Simulation summary

| compound | space group | functional | result |
|---|---|---|---|
| Dy$_{4}$MgRh | F$\bar{4}$3m, #216 | r2SCAN | unscreened Drude ħω_p 1.37 eV; lowest plasmon energy ħω_pl 12.51 eV; plasmonic quality factor −ε$_{1}$/ε$_{2}$ at 633 nm 0.01; total solar absorptance of an opaque surface 41 %; visible light transmittance of a 10 nm film 22 %; average interband ε₂ between 800 and 2500 nm 40 |
| HfPd$_{5}$In$_{4}$ | P4/mmm, #123 | r2SCAN | unscreened Drude ħω_p 5.30 eV; smallest principal value of unscreened ħω_p 3.36 eV; lowest plasmon energy ħω_pl 11.85 eV; plasmonic quality factor −ε$_{1}$/ε$_{2}$ at 633 nm 0.71; total solar absorptance of an opaque surface 36 %; visible light transmittance of a 10 nm film 41 % |